DFT results

With r2SCAN, we obtain for hexagonal Ga₂Zr in P6/mmm (+1.5% [0001]/[11-20] shear strain) a lowest optical-branch frequency at the BZ center (negative for an imaginary mode) of 24.02 cm⁻¹.

Calculations on monoclinic CsHF in C2/m with PET-MAD-S 1.6 (machine-learned potential) yield a lowest optical-branch frequency at the BZ center (negative for an imaginary mode) of 38.92 cm⁻¹.

With MACE-MPA-0 (machine-learned potential), we obtain for rhombohedral Cu₄NaP₃ in R-3m a lowest optical-branch frequency at the BZ center (negative for an imaginary mode) of 68.69 cm⁻¹.

Calculations on Hg3S2Se in R3m with PET-OMat-S (machine-learned potential) yield a lowest optical-branch frequency at the BZ center (negative for an imaginary mode) of 17.05 cm⁻¹.

Calculations on tetragonal Al₂NiRh in P4/mmm with PBEsol yield a lowest optical-branch frequency at the BZ center (negative for an imaginary mode) of 154.2 cm⁻¹, a ρab (phonon-limited, 300 K) of 9.350 micro-ohm cm, a phonon-induced electrical resistivity in the c direction at room temperature of 10.38 micro-ohm cm, a λe-ph of 0.253 and an electron mean free path (EMFP) at room temperature of 16.74 nm.

Calculations on monoclinic Ti₂WZrSi₄ in Pm with PET-OMAD-S (machine-learned potential) yield a lowest optical-branch frequency at the BZ center (negative for an imaginary mode) of 140.4 cm⁻¹.

With LDA, we obtain for orthorhombic BiCoSe in Pmn2₁ a lowest optical-branch frequency at the BZ center (negative for an imaginary mode) of 88.16 cm⁻¹.

With r2SCAN+D3(BJ), we obtain for monoclinic NbLaBa₂O₆ in C2/m a lowest optical-branch frequency at the BZ center (negative for an imaginary mode) of 65.36 cm⁻¹, a ⟨ε∞⟩ of 4.495 and a directionally averaged long-wavelength refractive index of 2.120.

Calculations on monoclinic Bi₂Ni in C2/m with PET-OMAD-S (machine-learned potential) yield a lowest optical-branch frequency at the BZ center (negative for an imaginary mode) of 54.51 cm⁻¹.

With HISS+SOC, we obtain for BiTaSe4 in I41/a a lowest optical-branch frequency at the BZ center (negative for an imaginary mode) of -36.73 cm⁻¹.

With r2SCAN, we obtain for chalcopyrite copper indium selenide a lowest optical-branch frequency at the BZ center (negative for an imaginary mode) of 57.93 cm⁻¹.

With PBEsol, we obtain for trigonal AlGa₅P₃As₃ in P3m1 a lowest optical-branch frequency at the BZ center (negative for an imaginary mode) of 42.05 cm⁻¹, an orientation-averaged phonon thermal conductivity at room temperature of 25.16 W/m·K, a basal-plane (⊥ c) lattice thermal conductivity at room temperature of 30.36 W/m·K and an orientation-averaged phonon thermal conductivity at room temperature for isotopically pure material of 25.62 W/m·K.